GdPuMn2As2O2 (P4mm, no. 99); r²SCAN; shortest Gd–O bond length 2.28 Å; shortest Pu–O bond length 2.34 Å; shortest Mn–As bond length 2.52 Å
intermetallic CaY4 (I4/m, no. 87); r²SCAN; smallest yttrium–yttrium separation d_min 3.48 Å; shortest Ca–Y bond length 3.58 Å
rhodium monohydride (Fm-3m, no. 225); r²SCAN; shortest Rh–H bond length 2.01 Å
UNpO4 (uranium neptunium oxide) (R-3m, no. 166); r2SCAN+U; shortest Np–O bond length 2.36 Å; shortest U–O bond length 2.36 Å
intermetallic HfTi2Fe9 (R-3m, no. 166); r²SCAN; smallest iron–iron separation d_min 2.39 Å; shortest Ti–Fe bond length 2.80 Å; shortest Hf–Fe bond length 2.81 Å
NaIn2UI6 (sodium indium uranium iodide) (R3, no. 146); r2SCAN+U; shortest U–I bond length 3.14 Å; shortest Na–I bond length 3.18 Å; shortest In–I bond length 3.47 Å
vacancy-ordered double perovskite (NH4)2TeBr6; r2SCAN+rVV10; shortest N–H bond length 1.03 Å; shortest Te–Br bond length 2.70 Å
ZrMn11B (P1); r²SCAN; shortest Mn–B bond length 2.27 Å; smallest manganese–manganese separation d_min 2.34 Å; shortest Zr–Mn bond length 2.94 Å
intermetallic Sc6Ni2Pd (Immm, no. 71); r²SCAN; smallest nickel–nickel separation d_min 2.22 Å; shortest Sc–Ni bond length 2.53 Å; shortest Sc–Pd bond length 2.79 Å
ordered Sn0.8Ge0.2S (I4, no. 79); r²SCAN; shortest Ge–S bond length 2.46 Å; shortest Sn–S bond length 2.70 Å
intermetallic Sr2Au2Al (C2/c, no. 15); r²SCAN; shortest Au–Al bond length 2.65 Å; shortest Sr–Au bond length 3.25 Å
KTl2UI6 (potassium thallium uranium iodide) (R3, no. 146); r2SCAN+U; shortest U–I bond length 3.15 Å; shortest K–I bond length 3.47 Å; shortest Tl–I bond length 3.49 Å
Li2CuPdCl6 (lithium copper palladium chloride) (P1, no. 1); r²SCAN; shortest Cu–Cl bond length 2.23 Å; shortest Pd–Cl bond length 2.31 Å; shortest Li–Cl bond length 2.41 Å
intermetallic PdCu3Au7 (P3m1, no. 156); r²SCAN; shortest Pd–Cu bond length 2.59 Å; shortest Cu–Au bond length 2.62 Å
intermetallic SrMgPdGa (R3m, no. 160); r²SCAN; shortest Mg–Pd bond length 2.64 Å; shortest Mg–Ga bond length 2.73 Å; shortest Sr–Pd bond length 3.01 Å
SrMn3(BO3)4 (C2, no. 5); r2SCAN+U; shortest B–O bond length 1.35 Å; shortest Mn–O bond length 1.86 Å; shortest Sr–O bond length 2.46 Å
KBa2NpO5 (Immm); r²SCAN; shortest Np–O bond length 2.13 Å; shortest Ba–O bond length 2.59 Å; shortest K–O bond length 3.24 Å
intermetallic Ni4Pt5 (P1, no. 1); r²SCAN; smallest nickel–nickel separation d_min 2.57 Å; shortest Ni–Pt bond length 2.57 Å
MgSn4 (I4/mmm); r²SCAN; smallest tin–tin separation d_min 2.90 Å; shortest Mg–Sn bond length 2.96 Å
intermetallic SrMg2CuAu4 (R-3m, no. 166); r²SCAN; shortest Cu–Au bond length 2.62 Å; shortest Mg–Au bond length 2.72 Å; shortest Sr–Au bond length 3.28 Å
SrCuRuO6 (C2); r2SCAN+U; shortest Ru–O bond length 1.75 Å; shortest Cu–O bond length 1.80 Å; shortest Sr–O bond length 2.47 Å
MgCo2RuC (magnesium cobalt ruthenium carbide) (P4/mmm, no. 123); r²SCAN; shortest Co–C bond length 1.91 Å; shortest Ru–C bond length 2.00 Å; shortest Mg–Ru bond length 2.70 Å
intermetallic Ca3In3Ga8 (Immm, no. 71); r²SCAN; smallest gallium–gallium separation d_min 2.51 Å; shortest In–Ga bond length 2.78 Å; smallest indium–indium separation d_min 3.11 Å; shortest Ca–Ga bond length 3.21 Å
HfTiN (Pmn21); r²SCAN; shortest Ti–N bond length 2.09 Å; shortest Hf–N bond length 2.22 Å
indium monosulfide (R3m, no. 160); r²SCAN; shortest In–S bond length 2.58 Å
BaPdBr5 (C2/c); r2SCAN+rVV10; shortest Pd–Br bond length 2.46 Å; shortest Ba–Br bond length 3.26 Å
Cs2U3ReO12 (cesium uranium rhenium oxide) (R-3m, no. 166); r2SCAN+U; shortest Re–O bond length 1.87 Å; shortest U–O bond length 2.12 Å; shortest Cs–O bond length 3.35 Å
Ca2InSbP (P21/m); r2SCAN+rVV10; shortest In–P bond length 2.57 Å; shortest Ca–P bond length 2.90 Å; shortest In–Sb bond length 3.14 Å
C34H32Cl4CuN6O2 (P-1, no. 2); r2SCAN+rVV10; shortest H–C bond length 1.08 Å; smallest nitrogen–nitrogen separation d_min 1.31 Å; shortest N–C bond length 1.35 Å; smallest carbon–carbon separation d_min 1.37 Å; shortest C–O bond length 1.42 Å; shortest C–Cl bond length 1.74 Å
intermetallic Ca2NiZn7 (P-4m2, no. 115); r²SCAN; shortest Ni–Zn bond length 2.46 Å; smallest zinc–zinc separation d_min 2.46 Å; shortest Ca–Zn bond length 3.11 Å
AgCo2S4 (silver cobalt sulfide) (Fd-3m, no. 227); r²SCAN; shortest Co–S bond length 2.26 Å; shortest Ag–S bond length 2.41 Å
ordered CsLiPSe3 (C2/m, no. 12); r2SCAN+rVV10; shortest P–Se bond length 2.19 Å; shortest Li–Se bond length 2.58 Å; shortest Cs–Se bond length 3.69 Å